First-principles data

Compound, Space group, System, Functional, Remark, Largest on-site spin moment [μB]
CoMn2O5, Amm2, -, r2SCAN, -, 3.230
MnHfO3, R-3, -, PBE+U, -, 4.596
Heusler Ni2MnSb, Fm-3m, -, PBE, -, 3.564
Bi3MnWO9, P21, -, PBE+U, -, 3.880
ScNiSb, F-43m, on the lattice of LuNiSb, PBE, -, 0.000
CaNi2O4, I41/a, -, PBE, -, 0.707
Sr2Co2VF12, P-1, -, PBE+U, -, 2.780
NiSnCl6, R3, on the lattice of NiSnBr6, LDA, -, 1.433
Ni4Ge3As9, Cm, -, PBE, -, 0.000
PbRuSe4, Cmmm, -, HSE06, -, 1.374
clinopyroxene NaTiSi2O6, -, -, PBEsol, -, 0.857
Mo3CrB3, Cmcm, -, PBE, -, 0.000
NaMn4O8, R-3m, -, PBEsol, -, 2.608
SrLa2NiO5, I4/mcm, -, PBE+U, -, 1.710
RbCsCuBr4, I-4m2, -, revPBE, "doubtful: the run may have ended in a false, metastable or unconverged electronic or spin state", 0.000
Na4MnFe3O8, P2/m, -, PBE+U, -, 4.280
Cs2Cr4O7, Cm, -, r2SCAN, -, 3.040
Cs2MoNaF6, Fm-3m, -, PBEsol, -, 2.510
Gd3Rh3Zn8, Immm, -, PBE+U, -, 6.970
τ-boride Ni21B6Sn2, -, -, PBE, -, 0.170
SrMnInF7, C2/c, -, PBE+U, -, 4.660
Mn21C6As2, Fm-3m, -, PBE, -, 1.390
Mg2VP2O9, I4cm, -, r2SCAN, -, 1.090
NdLaTe6, -, sheet, HSE06, -, 3.051